First-principles data

Calculations on BST50 (space group Fm-3m) with PBEsol (remark: doubtful: it includes the strain energy of another functional's geometry) yield an enthalpy of mixing ΔH_mix from the I4/mcm end members SrTiO3 and BaTiO3 of 8.211 meV/atom.

With PBEsol, we obtain for ZrHfS4 (space group I-4m2) (remark: doubtful: it includes the strain energy of another functional's geometry) a formation energy per atom of -1.49 eV/atom.